Computed values

When ordered Ta0.5Nb0.5Co2 (space group P-3m1, trigonal) (P-3m1 order with 38% unlike pairs) is calculated with r²SCAN, the ρ_calc is 10.90 g/cm3, the average nearest-neighbor distance is 2.500 Å, the cell parameter a is 4.788 Å and the cell length c is 15.64 Å.